Calculated properties

DFT (LDA) run on SnPbTe2(11-20) surface (R-3m, #166), slab thickness = 11.2 Å finished: electron affinity χ = 4.59 eV
HSE12s run on pyrite-type PbO2(110) surface, slab thickness = 5.7 Å finished: electron affinity χ = 6.55 eV
DFT (LDA) run on Sb6S4Se2Te3 (Cm, #8), 2D sheet, thickness 1 layer (remark: doubtful) finished: electron affinity χ = 4.71 eV
DFT (r2SCAN) run on In2PAs(010) surface (Cm, #8), slab thickness = 6.3 Å finished: electron affinity χ = 4.44 eV